DFT results

Compound, Space group, System, Method, Result
rocksalt BrTl(001) surface, Fm-3m, 13.5 Å slab, SevenNet-l3i5 (machine-learned potential), specific surface energy 0.06 J m⁻²
Al₃AsInSb₃(11-20) surface, R3m, 17.3 Å slab, PBEsol+D3(BJ), electron affinity 4.27 eV
ordered In₀.₅Ga₀.₅Bi(001) surface, P-4m2, 4.8 Å slab, DFT (PBEsol), specific surface energy 0.32 J m⁻²
C₅TiWZr₃, R3m, -, SevenNet-l3i5 (machine-learned potential), formation energy -0.67 eV per atom